Computed values

Crystal	Space group	System	Method	Remark	Result
bare Mo(110) slab	-	reaction MoCl5 → MoCl5* (between the inhibitors) at a full inhibitor layer of pivalic acid (bound by tBuCOOH → C5H9O* + O* + ½ H2; 2.6 per nm²), 1.54 nm² cell	r²SCAN+rVV10	not checked against measurements; the adsorbed precursor is ionized, so this holds only at about one per cell; the top may be a constrained point on the way into the layer	activation energy from the adsorbed state 0.20 eV
α-quartz SiO2	P3_221, trigonal	As–N complex (AsSi–NO), in its lowest form at each charge	HSE	the supercell may bias an open shell's anisotropy; not checked against measurements	hydrostatic strain-induced shift in formation energy for charge state q = +1 at ΔV/V = -1.5%, with EF at the valence band maximum -17 meV; hydrostatic strain-induced shift in formation energy for charge state q = +1 at ΔV/V = +1.5%, with EF at the valence band maximum 23 meV; E_form(ε_biax = -2%) − E_form(ε_biax = 0), (001) plane, q = +1, EF = EV -53 meV; E_form(ε_biax = +2%) − E_form(ε_biax = 0), (001) plane, q = +1, EF = EV 82 meV; change in defect formation energy at -1% strain under uniaxial stress along [100] for charge state +1, most favorable orientation, Fermi level at the VBM -26 meV; change in defect formation energy at +1% strain under uniaxial stress along [100] for charge state +1, most favorable orientation, Fermi level at the VBM 19 meV